Computed values

1. Ru(0001), with a quarter layer of O in hcp hollows (2×2), C atom (bonded to 2 H and 2 C; one of 4 alike) of intact adsorbed HexSH, coverage 0.99 per nm²: r²SCAN on r²SCAN+rVV10 geometries ground-state QTAIM charge of C 0.06 e, initial-state ΔBE(C 1s) range across like atoms (max − min) 0.50 eV
2. bare Si(100), with buckled dimers (p(2×2)), C atom (in C5H7O; bonded to 3 H and C; one of 2 alike) of reacted acetylacetone (enol) (split into C5H7O (on Si) and OH (on Si)), coverage 0.85 per nm²: r²SCAN on r²SCAN+rVV10 geometries (remark: other products may be lower; less sure, as electrons probably drifted into a level that the hole pulls down) QTAIM charge of C in the presence of the core hole, including the hole's charge -1.15 e, Bader electron gain ΔN of the adsorbate in response to core ionization (overestimates the transferred charge) 0.39
3. α-cristobalite SiO2(101) with 4.9 single silanols per nm², C atom (in C2H5Cl2HfO2; bonded to 2 H, O and C; one of 2 alike) of the adsorbed product of the step O-HfCl3* + glycol → O-HfCl2(OCH2CH2OH)* + HCl (earlier: HfCl4 binds at O-H and loses Cl as HCl), coverage 0.61 per nm²: r²SCAN on r²SCAN+rVV10 geometries (remark: the product may have lower forms) ground-state QTAIM charge of C 0.55 e, QTAIM charge of C in the presence of the core hole, including the hole's charge -0.56 e, Bader electron gain ΔN of the adsorbate in response to core ionization (overestimates the transferred charge) 0.10, initial-state ΔBE(C 1s) range across like atoms (max − min) 0.34 eV
4. HfO₂(1̄11) (monoclinic, clean surface), C atom (in C4H12NSi; bonded to 3 H and C; one of 3 alike) of reacted SiH2(NHtBu)2 (split into C4H12NSi (on Hf and O) and C4H10N (on Hf)), coverage 0.76 per nm²: r²SCAN on r²SCAN+rVV10 geometries (remark: other products may be lower) ground-state QTAIM charge of C -0.01 e, QTAIM charge of C in the presence of the core hole, including the hole's charge -1.10 e, Bader electron gain ΔN of the adsorbate in response to core ionization (overestimates the transferred charge) 0.11, initial-state ΔBE(C 1s) range across like atoms (max − min) 0.37 eV
5. bare α-Al₂O₃ (0001) substrate, C atom (in C2F3O2; bonded to 2 O and C) of reacted CF3COOH (split into C2F3O2 (on Al) and H (on O)), coverage 0.73 per nm²: r²SCAN on r²SCAN+rVV10 geometries (remark: other products may be lower) ground-state QTAIM charge of C 1.86 e
6. bare Mo(110) slab, C atom (in C3H9Si; bonded to 3 H and Si) of the adsorbed product of the step SiHMe3 → SiMe3* + H*, coverage 0.89 per nm²: r²SCAN on r²SCAN+rVV10 geometries (remark: the product may have lower forms) ground-state QTAIM charge of C -0.71 e, QTAIM charge of C in the presence of the core hole, including the hole's charge -1.39 e, Bader electron gain ΔN of the adsorbate in response to core ionization (overestimates the transferred charge) 0.53
7. bare monoclinic ZrO2(-111), C atom (in C5H7O2; bonded to O and 2 C; one of 2 alike) of reacted acetylacetone (enol) (split into C5H7O2 (on Zr) and H (on O)), coverage 0.75 per nm²: r²SCAN on r²SCAN+rVV10 geometries (remark: other products may be lower) ground-state QTAIM charge of C 0.71 e, QTAIM charge of C in the presence of the core hole, including the hole's charge -0.36 e, Bader electron gain ΔN of the adsorbate in response to core ionization (overestimates the transferred charge) 0.20, initial-state ΔBE(C 1s) range across like atoms (max − min) 0.08 eV